Compound; Space group; Method; Excess of the least direct gap over the band gap by DD-r2SCANH [eV]
LiAuC2; P-6m2; DD-r2SCANH with spin-orbit coupling; 0.29
bismuth tantalate; Cmc2₁, no. 36; DD-r2SCANH with spin-orbit coupling; 0.68
InPF₆; R3̄m, no. 166; DD-r2SCANH with spin-orbit coupling; 0.15
rubidium cyanate; R3m, no. 160; DD-r2SCANH with spin-orbit coupling; 0.27
Cs₂SrO₄; I4̄2d, no. 122; DD-r2SCANH with spin-orbit coupling; 0.18
AlCuSrS₃; Cmcm, no. 63; DD-r2SCANH with spin-orbit coupling; 0.00
AgGaSi2P4; I-4; DD-r2SCANH with spin-orbit coupling; 0.00
SrSO4; Cmcm; DD-r2SCANH with spin-orbit coupling; 0.32
strontium hydrogen phosphate; P1, no. 1; DD-r2SCANH with spin-orbit coupling; 0.00
TiP₂S₆; Fdd2, no. 43; DD-r2SCANH; 0.03
yttrium hafnate; Amm2, no. 38; DD-r2SCANH with spin-orbit coupling; 0.02
rubidium germanium bromide; R3m, no. 160; DD-r2SCANH with spin-orbit coupling; 0.00
ScKP₂O₆; P6₃/mmc, no. 194; DD-r2SCANH; 0.19
PbNa₂I₄; I4/mmm, no. 139; DD-r2SCANH with spin-orbit coupling; 0.00
rubidium hexafluorohafnate; P3̄m1, no. 164; DD-r2SCANH with spin-orbit coupling; 0.00
Al₃SbSe₄; P2₁/m, no. 11; DD-r2SCANH with spin-orbit coupling; 0.67
YSrRbF₆; P6̄, no. 174; DD-r2SCANH with spin-orbit coupling; 0.00
CdLi₂SiS₄; Pmn2₁, no. 31; DD-r2SCANH with spin-orbit coupling; 0.03
I-AuBr; I41/amd; DD-r2SCANH with spin-orbit coupling; 0.00
Hf₃CaSe₆Cl₂; R3̄m, no. 166; DD-r2SCANH with spin-orbit coupling; 0.82
YTl₅S₄; P2/m, no. 10; DD-r2SCANH with spin-orbit coupling; 0.70
ordered Mg₀.₇₅Cd₀.₂₅S; Cmmm, no. 65; DD-r2SCANH with spin-orbit coupling; 0.07
HfBa₂S₄; I4/mmm, no. 139; DD-r2SCANH with spin-orbit coupling; 0.07
LaCN₂Cl; P2₁/m, no. 11; DD-r2SCANH with spin-orbit coupling; 0.42